Calculated properties

We ran r2SCAN on Pb-site Sb (6-fold site) in lead sesquioxide in No. 148 (1/16 substitution) (remark: doubtful: it relaxed to a cell whose proportions differ from the given one's by over 8%) and found that its substitution energy is -1.3 eV.

When Cl substituting for Se (next to 1 Be) in MgBeSe2 in Cm (1 in 24) is calculated with PBEsol, the substitution energy is 0.9 eV.

We ran rVV10 on Mo-site vanadium (site 1 of 3) in Mo$_3$S$_7$SnTe in No. 156 (1/9 substitution) and found that its substitution energy is -0.1 eV.

We ran HSE06 on La substituting for Sr in SrAuAg in Pnma (1 in 8) (remark: doubtful: it includes the strain energy of another functional's geometry) and found that its substitution energy is -0.2 eV.